Calculated properties

Ag at the Σ5 (210)[001] symmetric tilt grain boundary in fcc Cu, one solute atom per 0.86 nm² by RPBE (remark: the same calculation in r2SCAN missed its lab check) -> segregation energy at the most stable site, relative to a substitutional site in bulk Cu (negative = favorable segregation) -0.49 eV
Ag at the Cu(111)/Ta-terminated rock-salt TaN(111) coincidence interface, one solute atom per 0.72 nm², with TaN strained -2.3% and -2.3% to fit a 13:9 surface-cell match at 13.9° rotation by r2SCAN (remark: not checked against measurements; an idealized interface, with no sites tried inside the TaN; the partner has distorted) -> segregation energy at the most stable site, relative to a substitutional site in bulk Cu (negative = favorable segregation) -0.14 eV
Ni at the Cu(111)/TiN(111) coincidence interface with N-terminated TiN, one solute atom per 0.66 nm², with TiN strained -2.4% and -2.4% to fit a 4:3 surface-cell match at 30° rotation by r2SCAN (remark: not checked against measurements; an idealized interface, with no sites tried inside the TiN) -> segregation energy at the most stable site, relative to a substitutional site in bulk Cu (negative = favorable segregation) -0.07 eV